Computed values

When an interstitial C atom close to the interface between SiO2 and 4H-SiC(11-20) (a-SiO2, distance to interface 1 = 0.9 Å, q = +2: bonds to 1 C + 2 Si, q = -2: bonds to 1 C + 2 Si) is calculated with HISS (remark: one site in one model; includes a wider rearrangement of the stack; the defect moves or rebonds away from this site; the same calculation in HSE06 missed its lab check), the defect level (0/-1) above EV of 4H-SiC is 2.73 eV.